aminated monoclinic HfO2(001) (bridging NH2: 3.8 nm⁻², bridging OH: 3.8 nm⁻²), F atom (in F2N; bonded to N; F-N 1.44 Å) of reacted NF3 (split into F2N (on N) and F (on Hf)), adsorbed at a surface density of 0.95 × 10¹⁴ per cm² by r2SCAN on r2SCAN+rVV10 geometries (remark: the surface is metastable, as it has a lower form; other products may be lower; less sure, as electrons probably drifted into a level that the hole pulls down) => Bader charge on core-ionised F, counting the hole's positive charge 0.16 e, change in adsorbate Bader electron population from the ground state to the core-hole state (overestimates electron transfer) 0.41